Simulation summary

ZrSe2Br2 (space group P-1) / PET-MAD-S 1.6+D3(BJ) (machine-learned potential) / lowest q = 0 optical phonon frequency ν_opt (minus sign if imaginary): 55.21 cm⁻¹
AgZr2Hf (space group P4/mmm) / SevenNet-0 (machine-learned potential) (remark: doubtful: it relaxed to a cell whose proportions differ from the given one's by over 8%) / lowest q = 0 optical phonon frequency ν_opt (minus sign if imaginary): 75.25 cm⁻¹
Al2ZnLa4 (space group R-3m) / PBEsol / lowest q = 0 optical phonon frequency ν_opt (minus sign if imaginary): 54.53 cm⁻¹
BaSrPdAg (space group F-43m) / PBEsol / lowest q = 0 optical phonon frequency ν_opt (minus sign if imaginary): 48.13 cm⁻¹